Calculated properties

OsAl in Pm-3m, lanthanum diffusion via vacancies, starting from La_Os + V_Os, lowest-energy pair with La moved to the Al site
functional: r2SCAN meta-GGA
remark: this method missed its lab check; an upper bound
Q at fixed vacancy concentration: 2.46 eV

TiB2 in P6/mmm, Fe migration by the vacancy mechanism, on Ti's site, paired with a vacancy of Ti
functional: RPBE on r²SCAN geometries
remark: the same calculation in r2SCAN missed its lab check; may not be converged with the cell's size
Q at fixed vacancy concentration: 4.89 eV

ZrC in Fm-3m, W migration by the vacancy mechanism, on Zr's site, paired with a vacancy of Zr
functional: optB86b-vdW on r²SCAN geometries
remark: the same calculation in r2SCAN missed its lab check; a lower path may be missing
Q at fixed vacancy concentration: 5.32 eV

TiTaN2 in I41/amd, germanium diffusion via vacancies, ordered-alloy cell, substitutional defect at N as a complex with a N monovacancy
functional: r2SCAN meta-GGA
remark: this method missed its lab check
Q at fixed vacancy concentration: 2.36 eV

rhodium aluminide (RhAl) in Pm-3m, molybdenum diffusion via vacancies, replacing aluminum, with an aluminum-site vacancy as its partner
functional: RPBE on r²SCAN geometries
remark: the same calculation in r2SCAN missed its lab check
Q at fixed vacancy concentration: 2.75 eV

titanium disilicide (TiSi2) in Cmcm, rhodium diffusion via vacancies, on the Si site, paired with a V_Si, axes a < c < b
functional: optB86b-vdW on r²SCAN geometries
remark: the same calculation in r2SCAN missed its lab check
Q at fixed vacancy concentration: 1.23 eV

trinickel silicide (Ni3Si) in Pm-3m, rhenium diffusion via vacancies, replacing nickel, with a nickel-site vacancy as its partner
functional: optB86b-vdW on r²SCAN geometries
remark: the same calculation in r2SCAN missed its lab check
Q at fixed vacancy concentration: 0.89 eV

Ti2AlN in P63/mmc, iridium diffusion via vacancies, replacing aluminum, with an aluminum-site vacancy as its partner
functional: optB86b-vdW on r²SCAN geometries
remark: the same calculation in r2SCAN missed its lab check
Q at fixed vacancy concentration: 0.81 eV

hafnium mononitride (HfN) in Fm-3m, palladium diffusion via vacancies, replacing nitrogen, with a nitrogen-site vacancy as its partner
functional: PBEsol on r²SCAN geometries
remark: the same calculation in r2SCAN missed its lab check
Q at fixed vacancy concentration: 3.35 eV

ruthenium monosilicide (RuSi) in Pm-3m, cadmium diffusion via vacancies, replacing ruthenium, with a ruthenium-site vacancy as its partner
functional: r2SCAN meta-GGA
remark: this method missed its lab check; may not be converged with the cell's size
Q at fixed vacancy concentration: 3.27 eV

tantalum monocarbide (TaC) in Fm-3m, iron diffusion via vacancies, replacing carbon, with a carbon-site vacancy as its partner
functional: RPBE on r²SCAN geometries
remark: the same calculation in r2SCAN missed its lab check
Q at fixed vacancy concentration: 2.05 eV

TaB2 in P6/mmm, Ru migration by the vacancy mechanism, on Ta's site, paired with a vacancy of Ta
functional: optB86b-vdW on r²SCAN geometries
remark: the same calculation in r2SCAN missed its lab check
Q at fixed vacancy concentration: 4.69 eV

RuTi in Pm-3m, Ir migration by the vacancy mechanism, on Ru's site, paired with a vacancy of Ru
functional: RPBE on r²SCAN geometries
remark: the same calculation in r2SCAN missed its lab check; an upper bound
Q at fixed vacancy concentration: 4.21 eV

niobium mononitride (NbN) in P-6m2, iron diffusion via vacancies, replacing niobium, with a niobium-site vacancy as its partner
functional: RPBE on r²SCAN geometries
remark: the same calculation in r2SCAN missed its lab check
Q at fixed vacancy concentration: 2.17 eV

Mo3Al in Pm-3n, zinc diffusion via vacancies, replacing molybdenum, with a molybdenum-site vacancy as its partner
functional: r2SCAN meta-GGA
remark: this method missed its lab check; an upper bound
Q at fixed vacancy concentration: 2.56 eV

rhodium monosilicide (RhSi) in Pnma, iridium diffusion via vacancies, initial Ir substitution on the Si sublattice with an Si vacancy, most stable pair places Ir on a Rh site, setting b < a < c
functional: optB86b-vdW on r²SCAN geometries
remark: the same calculation in r2SCAN missed its lab check; may not be converged with the cell's size
Q at fixed vacancy concentration: 0.21 eV

divanadium nitride (V2N) in P-31m, silicon diffusion via vacancies, replacing vanadium, with a vanadium-site vacancy as its partner
functional: optB86b-vdW on r²SCAN geometries
remark: the same calculation in r2SCAN missed its lab check
Q at fixed vacancy concentration: 2.01 eV

dititanium nitride (Ti2N) in P42/mnm, potassium diffusion via vacancies, replacing titanium, with a titanium-site vacancy as its partner
functional: PBEsol on r²SCAN geometries
remark: the same calculation in r2SCAN missed its lab check
Q at fixed vacancy concentration: 1.54 eV

niobium disilicide (NbSi2) in P6222, silver diffusion via vacancies, replacing niobium, with a niobium-site vacancy as its partner
functional: optB86b-vdW on r²SCAN geometries
remark: the same calculation in r2SCAN missed its lab check; an upper bound
Q at fixed vacancy concentration: 4.45 eV